Computed values

tetragonal Y<sub>5</sub>MgAl<sub>4</sub> (P4/mmm, #123) was studied in r2SCAN, where its bare Drude plasma energy equals 2.95 eV, its smallest principal value of unscreened ħω_p equals 2.15 eV, its lowest plasmon energy ħω_pl equals 13.17 eV, its negative of the ratio of the real to the imaginary part of the permittivity at 633 nm equals 0.11, its fraction of incident sunlight absorbed by an opaque specimen equals 42 % and its visible light transmittance of a 10 nm film equals 18 %. Within r2SCAN, orthorhombic Ag<sub>6</sub>In<sub>5</sub>Ga (Immm, #71) is found to have a bare Drude plasma energy of 8.38 eV, a smallest principal value of unscreened ħω_p of 7.64 eV, a lowest plasmon energy ħω_pl of 10.02 eV, a negative of the ratio of the real to the imaginary part of the permittivity at 633 nm of 1.4, a fraction of incident sunlight absorbed by an opaque specimen of 16 % and a visible light transmittance of a 10 nm film of 24 %. Within r2SCAN, orthorhombic IrGe<sub>4</sub> (Ccce, #68) is found to have a bare Drude plasma energy of 4.13 eV, a smallest principal value of unscreened ħω_p of 2.93 eV, a fraction of incident sunlight absorbed by an opaque specimen of 44 %, a visible light transmittance of a 10 nm film of 20 % and an average interband contribution to Im(ε) in the 800–2500 nm range of 26. Within r2SCAN, tetragonal TiRh<sub>6</sub>Ge (P4/mmm, #123) is found to have a bare Drude plasma energy of 4.43 eV, a smallest principal value of unscreened ħω_p of 4.25 eV, a lowest plasmon energy ħω_pl of 23.19 eV, a negative of the ratio of the real to the imaginary part of the permittivity at 633 nm of 0.02, a fraction of incident sunlight absorbed by an opaque specimen of 33 % and a visible light transmittance of a 10 nm film of 9 %. monoclinic PtSnTe<sub>4</sub> (P2/m, #10) was studied in r2SCAN+rVV10, where its bare Drude plasma energy equals 2.39 eV, its smallest principal value of unscreened ħω_p equals 2.13 eV, its lowest plasmon energy ħω_pl equals 17.59 eV, its fraction of incident sunlight absorbed by an opaque specimen equals 43 %, its visible light transmittance of a 10 nm film equals 18 % and its width of the photon-energy range with hyperbolic dispersion equals 0.00 eV. trigonal Mg<sub>2</sub>Pd<sub>4</sub>In<sub>3</sub> (P-3m1, #164) was studied in r2SCAN, where its bare Drude plasma energy equals 7.10 eV, its smallest principal value of unscreened ħω_p equals 6.55 eV, its lowest plasmon energy ħω_pl equals 11.98 eV, its negative of the ratio of the real to the imaginary part of the permittivity at 633 nm equals 0.55, its fraction of incident sunlight absorbed by an opaque specimen equals 29 % and its visible light transmittance of a 10 nm film equals 43 %. hexagonal Ta<sub>3</sub>GeC<sub>2</sub> (P6<sub>3</sub>/mmc, #194) was studied in r2SCAN, where its bare Drude plasma energy equals 4.78 eV, its smallest principal value of unscreened ħω_p equals 4.57 eV, its lowest plasmon energy ħω_pl equals 22.46 eV, its negative of the ratio of the real to the imaginary part of the permittivity at 633 nm equals 0.24, its fraction of incident sunlight absorbed by an opaque specimen equals 34 % and its visible light transmittance of a 10 nm film equals 19 %. tetragonal Hf<sub>2</sub>ZnIn (P4/mmm, #123) was studied in r2SCAN, where its bare Drude plasma energy equals 4.16 eV, its smallest principal value of unscreened ħω_p equals 2.97 eV, its lowest plasmon energy ħω_pl equals 14.31 eV, its negative of the ratio of the real to the imaginary part of the permittivity at 633 nm equals 0.01, its fraction of incident sunlight absorbed by an opaque specimen equals 44 % and its visible light transmittance of a 10 nm film equals 31 %. tetragonal La<sub>2</sub>Rh<sub>3</sub>ZnP<sub>4</sub> (P-4m2, #115) was studied in r2SCAN, where its bare Drude plasma energy equals 4.07 eV, its smallest principal value of unscreened ħω_p equals 2.50 eV, its lowest plasmon energy ħω_pl equals 16.56 eV, its fraction of incident sunlight absorbed by an opaque specimen equals 49 %, its visible light transmittance of a 10 nm film equals 36 % and its width of the photon-energy range with hyperbolic dispersion equals 0.00 eV. Within r2SCAN, orthorhombic Ag<sub>2</sub>Au<sub>3</sub>Sn (Cmmm, #65) is found to have a bare Drude plasma energy of 7.10 eV, a smallest principal value of unscreened ħω_p of 6.40 eV, a negative of the ratio of the real to the imaginary part of the permittivity at 633 nm of 1.1, a fraction of incident sunlight absorbed by an opaque specimen of 22 %, a visible light transmittance of a 10 nm film of 27 % and a width of the photon-energy range with hyperbolic dispersion of 0.00 eV. tetragonal CoPdZn<sub>2</sub> (P4/mmm, #123) was studied in r2SCAN, where its bare Drude plasma energy equals 5.99 eV, its smallest principal value of unscreened ħω_p equals 5.70 eV, its lowest plasmon energy ħω_pl equals 12.68 eV, its negative of the ratio of the real to the imaginary part of the permittivity at 633 nm equals 0.33, its fraction of incident sunlight absorbed by an opaque specimen equals 38 % and its visible light transmittance of a 10 nm film equals 33 %. orthorhombic Ba<sub>2</sub>Rh<sub>5</sub>B<sub>4</sub> (Fmmm, #69) was studied in r2SCAN, where its bare Drude plasma energy equals 2.99 eV, its smallest principal value of unscreened ħω_p equals 2.48 eV, its lowest plasmon energy ħω_pl equals 12.74 eV, its fraction of incident sunlight absorbed by an opaque specimen equals 50 %, its visible light transmittance of a 10 nm film equals 31 % and its width of the photon-energy range with hyperbolic dispersion equals 0.00 eV.